ZnCdHg10Te12 (P1) by rev-vdW-DF2 => hole mass (harmonic mean over directions) 0.586 m_e, energy of mixing from CdHg5Te6 and ZnHg5Te6 in the P1 structure 0.574 meV/atom
orthorhombic SrRuO3, (001) face, film thickness 5.5 Å by r2SCAN => work function 4.35 eV; vs expt.: SrRuO3 (perovskite, Pnma): work function 5.2 eV
orthorhombic sodium zinc cadmium sulfide (Na4ZnCdS4) (I222), (001) face, film thickness 5.4 Å by PBEsol => ionization energy 4.85 eV
Ba4Se3S5 (P1) by LDA => mean distance from S to its nearest neighbour 2.215 Å
rhombohedral SbNbN2Cl2 (R3m), sheet, 1-layer-thick film by PBE+D3(BJ) => formation energy -0.61 eV/atom
Cd4S2SeTe (Pm), neutral Cd-on-Te antisite, 32-atom cell by HSE06 => calculated widest gap near the Fermi level 0.865 eV, calculated gap between filled and empty levels 0.810 eV
orthorhombic scandium indium nitride (ScIn2N3) (Cmc2_1) by PET-OMat-S+D3(BJ) (machine-learned potential) => volume 15.2 Å³/atom
NbAl5 (P6322), (10-10) surface, 13.0 Å film by PBE => mean distance to the nearest neighbour 2.754 Å, distance between the film's outermost nuclei 11.43 Å, shortest distance between two atoms 2.686 Å